zinc-blende GaAs [F-43m], N on As's site next to a vacancy of Ga, charge -3, C3v symmetry
functional: r²SCAN
⟨d(N–Ga)⟩ (defect N, 3 neighbors, 64-site cell, 1 k-point): 1.927 Å
total spin magnetic moment: 0 Bohr magnetons